Simulation summary

We ran GW (G0W0 from PBEsol) on tetragonal Al3P2As [#119] and found that its calculated minimum direct band gap is 2.547 eV.